{"formula": "CsRbInGaO4", "sg": "I-4", "case": "at 9 GPa", "xc": "HSE06", "calculated minimum direct energy gap [eV]": 4.294}
{"formula": "SbN2Se2", "sg": "C2/m", "xc": "r²SCAN+D3(BJ)+SOC", "density of states within about 0.4 eV of the Fermi energy [states/eV per atom]": 0.318}